DFT results

Task: estimate the ωB97X-D3(BJ) result for gaseous TiCl3(SMe) (name: trichloro(methanethiolato)titanium).
Answer: largest angle subtended at Ti by Cl and S 109 °